First-principles data

PET-OMat-S (machine-learned potential) predicts that La3YZn3Ga (R3m) has an average volume per atom of 25.8 Å³ per atom.
PBEsol predicts that the NaAlI₄ (1 0 0) surface (I4̄, No. 82) (t_film = 14.3 Å) has an ionisation energy of 6.46 eV.
HSE06+D3(BJ) predicts that a neutral vacant Te site (site 3 of 3) in Hf₂TiSe₃Te₃ (P3m1, No. 156) (simulation box of 36 atoms) has a density of states within about 0.4 eV of the Fermi energy of 0.169 states/eV per atom.
HSE06 gives the neutral O interstitial in AuHf (P4/nmm, No. 129) (supercell size: 32 atoms, reference: pure elements) (remark: doubtful: it includes the strain energy of another functional's geometry) a defect formation enthalpy ΔHf of -4.93 eV.